PBEsol ΔSCF on r2SCAN geometries predicts that In on Ge's site next to P on Ge's site in diamond-cubic Ge (Fd-3m) (at the measured lattice, charge 0, atom: Ge with 1 P at 2.39 Å and 3 Ge at 2.45 to 2.47 Å, 2.4 Å from the defect) (remark: such values missed their lab check; one k-point can split like atoms by about 0.3 eV) has a change in germanium 2p binding energy from its perfect-crystal value of 0.33 eV.